First-principles data

compound	space group	case	theory	remark	result
FeNi5	P2/m, #10	-	HSE06	-	calculated E_gap 0.00 eV
N2SiZn	R-3m, #166	+0.5% axial strain in the [11-20] direction	rMS-RPBEl	-	E(ε) − E(0) 0.283 meV per atom; σ (uniaxial, tension positive) 1.996 GPa
Ca2Rh2Zn	Immm, #71	-	PBEsol	without LO-TO splitting	highest Γ-point phonon frequency 238 1/cm
AgLi3Lu3Zn2	P-62m, #189	-	SevenNet-l3i5 (machine-learned potential)	-	V/N 20.3 Å³/atom
Cl2O2Sn2Zn	C2/m, #12	-	rVV10	without LO-TO splitting	highest Γ-point phonon frequency 476 1/cm
CoGeMg	P4/nmm, #129	-	rev-vdW-DF2	-	V/N 15.4 Å³/atom
AuNi2Pb	P4/mmm, #123	-	SevenNet-0 (machine-learned potential)	-	B_0 123 GPa
AlGa2InS4Se2	P1, #1	+2.4% axial strain in the [010] direction	MACE-MPA-0 (machine-learned potential)	-	lowest optical phonon frequency at Γ (imaginary shown as negative) 35.48 1/cm
MnPbSc	P63/mmc, #194	-	vdW-DF	-	V/N 21.6 Å³/atom
FSY	P63mc, #186	-	r2SCAN	-	ε_s 11.3
Pt4S2Se5Te	P3m1, #156	-	sX-LDA	-	calculated E_gap 0.00 eV
AsGa4Sb3	Cm, #8	-	r2SCAN	-	As–neighbour distance averaged over the 4 closest atoms 2.523 Å; Sb–neighbour distance averaged over the 4 closest atoms 2.636 Å
AlGaO8V2	Cm, #8	-	PBEsol	-	formation energy from the elements -2.42 eV atom⁻¹
O2TeY2	I4/mmm, #139	+0.8% isotropic strain within the (110) plane	B3PW91	-	calculated smallest direct gap 3.505 eV
Cd2MgSe6Zn3	P1, #1	-	LDA	doubtful: it includes the strain energy of another functional's geometry	formation energy from the elements -0.64 eV atom⁻¹
CoAsO4	C2/m	at 4 GPa	r2SCAN+D3(BJ)	-	calculated smallest direct gap 2.071 eV
GeSn	P-3m1, #164	at 1 GPa	optB88-vdW	-	lowest optical phonon frequency at Γ (imaginary shown as negative) 33.88 1/cm
ReV7	I4/mmm, #139	-	r2SCAN	without LO-TO splitting	highest Γ-point phonon frequency 296 1/cm
CoGeMn2	F-43m, #216	-2% isotropic strain within the (001) plane	HSE06	doubtful: the run may have ended in a false, metastable or unconverged electronic or spin state; without LO-TO splitting	highest Γ-point phonon frequency 276 1/cm
Y2CuAgSn	Amm2	at 2 GPa	PBEsol	-	DOS near E_F (about ±0.2 eV) 0.707 states/eV per atom
CGaNb2 MAX phase	-	under biaxial strain of +1.5% in the (0001) plane, other dimensions fixed	MACE-MPA-0 (machine-learned potential)	-	lowest optical phonon frequency at Γ (imaginary shown as negative) 78.52 1/cm
CGe3HfSi2Sn	Cm, #8	-	HSE06	-	lowest optical phonon frequency at Γ (imaginary shown as negative) 47.29 1/cm
GaW	Cmcm, #63	-	PBEsol	-	V/N 15.0 Å³/atom
BIr3Na	P6/mmm, #191	-	PET-OMAD-S (machine-learned potential)	-	V/N 14.0 Å³/atom
TiMnGa	I4mm	-	r2SCAN	-	B_0 170 GPa
Al3Co2Ni	C2/m, #12	-	r2SCAN	without LO-TO splitting	highest Γ-point phonon frequency 416 1/cm
C4Si3Ti	Amm2, #38	-	PBEsol	-	B_0 203 GPa
HfPtS6V	P3m1, #156	same cell size and shape as HfNbPtS6	LDA	-	DOS near E_F (about ±0.2 eV) 0.295 states/eV per atom; spin polarisation of the electronic states near the Fermi level 74.52 %; largest local magnetic moment (spin contribution) 1.055 μB
Sn3GeSe8	P2/m	-	r2SCAN+rVV10	-	Hill shear modulus 20.04 GPa; Hill-averaged Young's modulus 50.14 GPa; Voigt-Reuss-Hill Poisson ratio ν_VRH 0.251
Mg6S5Te	Cm, #8	-	rVV10	-	maximum zone-centre vibrational frequency of the computational cell 382.0 1/cm; mixing energy relative to MgTe and MgS in the R-3m structure 9.987 meV per atom
AlAs4Ga2In	Pmm2, #25	same cell size and shape as InGa2AlP4	evGW0@PBEsol	-	calculated smallest direct gap 1.768 eV
NbS3TeW	P3m1, #156	-	HSE06+D3(BJ)	-	DOS near E_F (about ±0.2 eV) 0.362 states/eV per atom; Hill shear modulus 44.84 GPa; Hill-averaged Young's modulus 111.0 GPa; elastic constant C11 221.7 GPa; elastic constant C12 48.65 GPa; elastic constant C13 12.31 GPa